compound  symmetry  method  size of the longitudinal piezoelectric coefficient d along c [pC/N]
Bi24V2O41  P222  r2SCAN, for one domain at 0 K  0.0